Q: What does LAK + Landauer transport give for Mo at the (10-12)[1-210] symmetric tilt grain boundary in hcp Ru (substitutional (Ru replaced), solute loading 2.92 atoms per nm²) (remark: the same calculation in r2SCAN missed its lab check on pure metals' clean boundaries; may not be converged)?
A: The excess specific resistance relative to the clean boundary is -0.006 fΩ m², the Sharvin-corrected specific resistance is 0.544 fΩ m², the mean probability of electron backscattering at the interface is 48.7 % and the Landauer–Büttiker conductance per unit area is 0.8950 ×10¹⁵ S/m².